With PBE+D3(BJ)-ATM, we obtain for ordered Ba0.5Sr0.5HfO3 (space group P4/mmm, no. 123) (ε_[010] = -2%, uniaxial) a volume of 14.2 Å³/atom.
Calculations on rock-salt titanium nitride with WC yield a density of states within about 0.2 eV of the Fermi level of 0.407 states/eV per atom and a mean Fermi velocity of 7.252 10⁵ m/s.
With DFT-PBEsol, we obtain for GaBAs2 (space group R3m, no. 160) (+2% biaxial strain parallel to (10-10), zero out-of-plane strain) a mean distance to the nearest neighbour of 2.198 Å, a shortest distance from B to its first shell of neighbours of 2.092 Å and a longest distance from B to its first shell of neighbours of 2.263 Å.
Calculations on ordered Ta0.5Nb0.5N (space group P-6m2, no. 187) with DFT-PBE yield a bulk modulus of 326 GPa.